We ran PBEsol on HSE06 geometries on the H–Fe complex ($\mathrm{H_{i}}$–$\mathrm{Fe_{i}}$) in c-Si (charge 0, spin 3/2, about Cs symmetry, nucleus: Si with 1 H at 1.58 Å, 3 Si at 2.32 to 2.39 Å and 1 Fe at 2.39 Å, 2.39 Å from the atom with the most spin) (remark: the isotropic part lacks core polarization) and found that its Fermi-contact hyperfine coupling a for silicon-29 is -6.10 MHz and its axial spin-dipolar term b of the ²⁹Si A-tensor (A∥ = a$_{iso}$ + 2b) is -2.10 MHz.
We ran optB88-vdW//rev-vdW-DF2 on the surface reaction CHOH_ads → HCO_ads + H_ads on IrAl(110), Al/Ir termination (remark: not checked against measurements) and found that its energy change of the surface reaction, each species adsorbed on its own is -0.68 eV.
We ran ωB97X-D3(BJ) on gaseous SiF3CH3 and found that its dipole moment μ is 2.43 D.
We ran ωB97X-D3(BJ) on gaseous BeS⁺ (doublet, cation of: beryllium monosulfide) and found that its zero-point vibrational energy is 0.055 eV and its harmonic frequency ω$_e$ is 886 cm-1.